Calculations on MgGe3Te4 (Cm) with r2SCAN+rVV10 yield an E$_f$ of -0.27 eV/atom.
Calculations on the (120) surface of GeP (P42/m) with DFT-r2SCAN yield a surface formation energy of 0.47 J/m².
With DFT-r2SCAN, we obtain for C$_3$Ti$_2$W (C2/m) a magnetic moment of 0.00 Bohr magnetons per atom.
Calculations on HfN$_5$Ti$_3$ (C2/m) with DFT-r2SCAN yield a shear modulus G of 169 GPa and a Young's modulus (Y) of 415 GPa.
With DFT-r2SCAN, we obtain for CHf$_4$N$_2$ (C2/m) a ρ of 13.19 g/cc, a decomposition energy (negative if stable) of 102 meV/atom, an E$_{coh}$ per atom of 7.47 eV/atom and a total density of states (TDOS) at E$_F$ of 0.25 per eV per atom.
With DFT-HSE06, we obtain for MgS$_3$Te (R3c) a calculated direct gap E$_g$^dir of 1.46 eV and a calculated SOC-corrected band gap of 1.18 eV.
Calculations on Cs$_2$O$_2$Zn (Ibam) with HSEsol yield a magnetic moment of 0.00 Bohr magnetons per atom.
With r2SCAN+rVV10, we obtain for a (110)-oriented surface of ordered BiBr$_{2.5}$Cl$_{0.5}$ (Pm) (remark: perhaps lowered by a distortion) a surface formation energy of 0.25 J/m².
Calculations on AsPtSc (F-43m) with DFT-r2SCAN yield a shear modulus G of 51 GPa and a Young's modulus (Y) of 134 GPa.
Calculations on Ba4SrFeTa2O12 (Cm) with r2SCAN+U yield a ρ of 6.87 g/cc.
With r2SCAN+U+rVV10, we obtain for C$_2$F$_{14}$Fe$_2$O$_5$Sb$_2$ (P1) a ρ of 3.42 g/cc and a decomposition energy (negative if stable) of 30 meV/atom.
Calculations on N$_4$TaTi$_4$ (I4/m) with r2SCAN, from the optical spectrum yield an intraband plasma energy ħω_p of 3.45 eV.
With r2SCAN+U, we obtain for AgCuO$_4$Rh$_2$ (P-3m1) a highest Γ-point phonon frequency without LO–TO splitting of 688 cm^-1, a fraction of the total IR intensity in the strongest line of 51 %, an IR intensity of the strongest mode of 2007 km/mol per formula unit, a total integrated infrared absorption intensity per unit volume of 41.73 km/mol per Å³ and a wavenumber of the most intense infrared absorption band of 542 cm^-1.
Calculations on AgCa$_2$O$_3$ (P-1) with r2SCAN, of the electrons alone, at long wavelengths yield a refractive index of 3.319 and a birefringence magnitude of 2.925.
With r2SCAN+rVV10, we obtain for CsGeTe$_2$ (P2$_1$/c) a cell volume per atom of 42.0 Å³ per atom.
Calculations on Ag$_5$Al$_2$Ni (P4/mmm) with DFT-r2SCAN yield a ρ of 8.69 g/cc, a decomposition energy (negative if stable) of 36 meV/atom, an E$_{coh}$ per atom of 3.45 eV/atom and a total density of states (TDOS) at E$_F$ of 0.28 per eV per atom.
With Meep, on r2SCAN with the gap of HSE06, we obtain for YBi15O24 (Pm) an efficiency η of a metalens zone (λ = 633 nm) of 54 %.
With DFT-r2SCAN, we obtain for Ba3Lu2In2O9 (R3) a bulk elastic modulus of 120 GPa.
With DFT-r2SCAN, we obtain for Ag3Zn4Ga (P-6m2) a bulk elastic modulus of 96 GPa.
With DFT-r2SCAN, we obtain for a (010)-oriented surface of CuGe$_2$P$_3$ (Imm2) a surface formation energy of 0.86 J/m².
With DFT-r2SCAN, we obtain for the (011) surface of Ni3PdSi4 (Pm) (no spin) a surface formation energy of 1.55 J/m².
Calculations on potassium lutetium tungstate (C2/c) with DFT-r2SCAN yield an E$_f$ of -2.76 eV/atom.
Calculations on Se$_3$SiY$_4$ (R-3m) with DFT-PBEsol yield a shear modulus G of 45 GPa and a Young's modulus (Y) of 112 GPa.
Calculations on tungsten monoboride (Cmcm) with DFT-r2SCAN yield an E$_f$ of -0.29 eV/atom. As measured, WB (tetragonal, I41/amd) has a formation enthalpy of -71.1 kJ/mol (298 K).
With DFT-r2SCAN, we obtain for BeGa$_2$Hf (P4/mmm) an RMS Fermi velocity v$_F$,rms of 10.93 10⁵ m/s, a plasma frequency for light polarized along a of 6.36 eV, an unscreened plasma frequency along b of 6.36 eV and a c-axis plasma energy ħω_p of 6.39 eV.
Calculations on CuLaZn$_{12}$ (Fm-3c) with DFT-r2SCAN yield a shear modulus G of 65 GPa and a Young's modulus (Y) of 160 GPa.
With DFT-r2SCAN, we obtain for GeLu$_3$S$_2$ (C2/c) an avg. imaginary dielectric constant from band-to-band transitions (800–2500 nm) of 5.1, an average 700–1350 nm optical absorption per particle volume for a small spherical nanoparticle in water of 15.5 μm² per μm³ and an average 400–700 nm optical absorption per particle volume for a small spherical nanoparticle in water of 14.2 μm² per μm³.
Calculations on BaGa$_2$Si$_4$ (Fddd) with DFT-r2SCAN yield a magnetic moment of 0.00 Bohr magnetons per atom.
Calculations on BiCs$_4$O$_6$Pb$_2$Tl (P2$_1$) with DFT-r2SCAN yield a lattice thermal conductivity along the most conductive direction at room temperature (BTE, r2SCAN) of 0.77 W/mK.
Calculations on Cr$_2$O$_{10}$TiV$_2$ (P2$_1$/c) (element: Cr) with PBEsol+U+V (U and V by linear response) yield a largest atomic magnetic moment from PBEsol+U+V of 2.48 μB.
With DFT-r2SCAN, we obtain for Mo3Tc2Si3 (I4/m) a ρ of 8.52 g/cc, an E$_{coh}$ per atom of 5.83 eV/atom and a total density of states (TDOS) at E$_F$ of 0.796 per eV per atom.
Calculations on B$_6$NbTi$_2$ (P6/mmm) with DFT-PBEsol yield an intrinsic resistivity at 300 K of 5.0 μΩ·cm.